Computed values

We ran DFT-PBEsol on K6O2Se in P-31m and found that its calculated band gap Eg is 0.9 eV.

We ran DFT (LDA) on MgP2O6 in C2/m (on the lattice of MgAs2O6) and found that its calculated band gap Eg is 4.2 eV.

When CaHgO2 in P63/mmc is calculated with vdW-DF2, the directionally averaged hole effective mass (harmonic mean) is 1.335 m_e, the GH is 18.48 GPa, the Young's modulus (Voigt–Reuss–Hill average) is 50.78 GPa, the c11 is 91.32 GPa and the c12 is 34.36 GPa.

When TiSnPtS6 in R3 ((0001) in-plane biaxial strain of -1.2%) is calculated with r2SCAN+D3(BJ), the lowest zone-center optical phonon frequency (negative if imaginary) is -62.44 1/cm.

When ZrNbW in Imma is calculated with DFT-r2SCAN, the lattice parameter a is 5.404 Å, the b-axis lattice constant is 5.539 Å, the lattice parameter c is 7.731 Å, the D_calc is 10.56 g/cm^3, the average nearest-neighbor distance is 2.873 Å and the average distance from Nb to its 6 nearest neighbors is 2.746 Å.

When PtNi4 in I4/m (-1.5% uniaxial strain parallel to [110]) is calculated with DFT-r2SCAN (remark: without LO-TO splitting), the highest-frequency Γ mode without LO–TO splitting is 262 1/cm.

When C2Si3 in Cm is calculated with DFT-HSE06, the average volume per atom is 12 Å³ per atom.

We ran optB88-vdW on YPd2AlGa2 in P-3m1 (with the lattice vectors of YPd2ZnGa2) and found that its calculated band gap Eg is 0.0 eV.

When ordered Ta0.5Nb0.5Bi in Pmm2 ((010) in-plane biaxial strain of +2%) is calculated with N12, the lowest zone-center optical phonon frequency (negative if imaginary) is 40.95 1/cm.

When RhPtAs in F-43m is calculated with AM05 (remark: without LO-TO splitting), the highest-frequency Γ mode without LO–TO splitting is 220 1/cm.

We ran DFT-PBEsol on ordered Mg0.5Cd0.5RhN in P4/mmm and found that its B0 is 150 GPa.

When LiFeF6 in R-3 is calculated with rVV10+U, the largest single-site spin moment (m_max) is 2.658 Bohr magnetons.